We ran r2SCAN+rVV10 on Tl2NbI4Br2 [C2/m] and found that its electron mass (at 21° from the normal to the ab plane) is 1.2 m_e, its electron mass (along b) is 1.6 m_e and its electron mass (at 2° from [10−1]) is 1.7 m_e.
When C5H9LiO2 [P21/c] is calculated with r2SCAN+rVV10, the electron mass (along b) is 2.3 m_e and the electron mass (along c) is 3.8 m_e.
When VO2F (vanadium dioxyfluoride) [P212121] is calculated with r²SCAN, the electron mass (along b) is 0.86 m_e.
We ran r2SCAN+rVV10 on K6AuCl5 [C2/m] and found that its electron mass (at 20° from the normal to the ab plane) is 1.1 m_e, its electron mass (at 20° from a) is 1.6 m_e and its electron mass (along b) is 1.8 m_e.